* cubic diamond (C), O at a substitutional site, q = -1, 1 unpaired spin: hybrid DFT (HSE06) (remark: rough, as its spin state depends on the k-points) radial distance R of the 2 nearest C atoms from O 1.38 Å, k<sub>stretch</sub>(O–C) for the 2 nearest C atoms 20.8 eV/Å², interatomic distance r(O–C) to the 3rd closest C atom 2.00 Å, O–C stretching force constant for the 3rd nearest C atom 7.5 eV/Å², 4th shortest O–C interatomic distance 2.11 Å, spring constant along the line from oxygen to the 4th closest carbon atom 10.4 eV/Å²